DFT results

Q: What does r2SCAN+U give for cubic Cs₂CdVF₆ (Fm3̄m, no. 225)?
A: The incompressibility is 70 GPa.

Task: estimate the DFT (r2SCAN) result for orthorhombic RbSi₃As₃ (Cmc2₁, no. 36) (spin-unpolarized).
Answer: incompressibility 28 GPa

Task: estimate the DFT-PBE result for orthorhombic YZn₂ (Imma, no. 74).
Answer: incompressibility 66 GPa

Task: estimate the r2SCAN+rVV10 result for monoclinic TlAgHgO₂ (C2/c, no. 15) (spin-unpolarized).
Answer: incompressibility 37 GPa

Task: estimate the DFT (r2SCAN) result for hexagonal BaNb₃Sn₅ (P6/mmm, no. 191) (spin-unpolarized).
Answer: incompressibility 86 GPa

Q: What does DFT (r2SCAN) give for tetragonal Mn₂Fe₂N (P4/mmm, no. 123)?
A: The incompressibility is 165 GPa.

Task: estimate the DFT (r2SCAN) result for hexagonal AuScO₂ (P6₃/mmc, no. 194).
Answer: incompressibility 150 GPa

Task: estimate the DFT (r2SCAN) result for tetragonal Mg₂RuB₂ (P4/mbm, no. 127).
Answer: incompressibility 141 GPa

Task: estimate the DFT (r2SCAN) result for orthorhombic TaV₂B₂ (Pmc2₁, no. 26).
Answer: incompressibility 270 GPa

Task: estimate the r2SCAN+rVV10 result for CsAuO2 (Cmcm).
Answer: incompressibility 32 GPa

Task: estimate the DFT (r2SCAN) result for orthorhombic PaFe (Cmcm, no. 63).
Answer: incompressibility 145 GPa

Task: estimate the DFT-PBE result for rhombohedral NaRhO₂ (R3̄m, no. 166).
Answer: incompressibility 118 GPa

Task: estimate the r2SCAN+U result for quadruple perovskite CaCu₃Fe₄O₁₂ (Im3̄, no. 204).
Answer: incompressibility 200 GPa

Q: What does DFT (r2SCAN) give for orthorhombic MnWN₂ (Pbcm, no. 57)?
A: The incompressibility is 267 GPa.

Task: estimate the DFT (r2SCAN) result for Nb3W17 (R3m).
Answer: incompressibility 298 GPa

Task: estimate the DFT (r2SCAN) result for orthorhombic Hf₂Ni₂Hg (Cmmm, no. 65).
Answer: incompressibility 125 GPa

Q: What does r2SCAN+rVV10 give for CsCl-type CsI (Pm3̄m, no. 221)?
A: The incompressibility is 14 GPa.
In the lab, it shows a bulk modulus of 12.6 GPa (CsCl type, 286 K, adiabatic, from single-crystal constants, ultrasonic pulse).

Task: estimate the r2SCAN+rVV10 result for MoO₃-II.
Answer: incompressibility 61 GPa

Task: estimate the DFT (r2SCAN) result for NdRu2Si2 (I4/mmm).
Answer: incompressibility 142 GPa

Q: What does DFT (r2SCAN) give for hexagonal HfTi₃B₄C₂ (P6₃/mmc, no. 194) (spin-unpolarized)?
A: The incompressibility is 250 GPa.

Task: estimate the DFT (r2SCAN) result for tetragonal TaW₃Si₈ (P4/mmm, no. 123).
Answer: incompressibility 223 GPa

Q: What does DFT (r2SCAN) give for monoclinic Na₂Zn₃O₄ (C2/m, no. 12)?
A: The incompressibility is 87 GPa.

Task: estimate the DFT-PBE result for monoclinic CrMoO₄ (C2/m, no. 12).
Answer: incompressibility 228 GPa

Task: estimate the r2SCAN+rVV10 result for orthorhombic LiSrBi (Pnma, no. 62).
Answer: incompressibility 33 GPa